With DFT (r2SCAN), we obtain for N on O's site in a stack of monoclinic HfO2(010) between TiN(001) electrodes with 3.7 more O per nm² (7.3 Å from the electrode's outer plane at interface 1, in the monoclinic HfO2, at a site bonded to 3 Hf, 9.4×10¹³ per cm²) (remark: one site in one model) a defect charge state with EF aligned to the electrode Fermi level of -1 e, a Bader charge transfer from defect to electrode, in electrons gained by the electrode of -0.43, a Bader effective charge of the N atom (negative = electrons gained) of -1.68 e and a d(N–Hf), shortest bond of the N atom of 1.980 angstrom. With hybrid DFT (HSE06), we obtain for the La_Al substitution in the TiN(001)/amorphous Al2O3/TiN(001) sandwich containing 5.2 extra O per nm² (6.3 angstrom from the electrode's outer atomic plane at interface no. 1, inside non-crystalline Al2O3, bonding partners 6 O, 8.6×10¹³ per square centimetre) (remark: one site in one model) a defect charge state with EF aligned to the electrode Fermi level of 0.00 e, a Bader charge transfer from defect to electrode, in electrons gained by the electrode of 0.08, a d(La–O), shortest bond of the La atom of 2.220 angstrom and a Bader effective charge of the La atom (negative = electrons gained) of 2.14 e. With DFT (r2SCAN), we obtain for C substituting for O in amorphous Al2O3 sandwiched between Ru(0001) electrodes (8.7 angstrom from the electrode's outer atomic plane at interface no. 1, inside non-crystalline Al2O3, bonding partners 3 Al, 10.5×10¹³ per square centimetre) (remark: one site in one model; the defect moves or rebonds away from this site; includes another atom's leaving its site) a defect charge state with EF aligned to the electrode Fermi level of 0.00 e, a Bader charge transfer from defect to electrode, in electrons gained by the electrode of 0.06, a Bader effective charge of the C atom (negative = electrons gained) of -1.79 e and a d(C–O), shortest bond of the C atom of 1.580 angstrom.